| compound | space group | method | formation energy [eV/atom] | experiment |
|---|---|---|---|---|
| Fe2CoPd | Fm-3m | r2SCAN meta-GGA | -0.01 | - |
| SrC2-II | C2/c | r2SCAN meta-GGA | -0.14 | SrC2 (tetragonal, I4/mmm): formation enthalpy = -84.5 kJ/mol (298 K) |
| Fe2ZnGa5 intermetallic | Pnnm, No. 58 | r2SCAN meta-GGA | -0.06 | - |
| NpSe3 (neptunium selenide) | P21/m, No. 11 | r2SCAN meta-GGA | -1.28 | - |
| Sc5Cl4F11 | P4/mmm, No. 123 | r2SCAN meta-GGA | -3.75 | - |
| NaCa2ScS4 | Cmmm | r2SCAN+rVV10 | -2.24 | - |
| zirconium silicon selenide (ZrSiSe) | P4/nmm, No. 129 | r2SCAN meta-GGA | -1.21 | - |
| Li3In intermetallic | R-3m, No. 166 | DFT (PBE) | -0.26 | - |
| LiAgO2 (lithium silver oxide) | P42/mmc, No. 131 | r2SCAN meta-GGA | -0.90 | - |
| Ti3OS | Cmcm, No. 63 | DFT (PBE) | -1.62 | - |
| HfMn3Rh4 intermetallic | Cmmm, No. 65 | r2SCAN meta-GGA | -0.67 | - |
| Rb2NaMnCl6 (rubidium sodium manganese chloride) | I4/mmm, No. 139 | r2SCAN+U+rVV10 | -1.87 | - |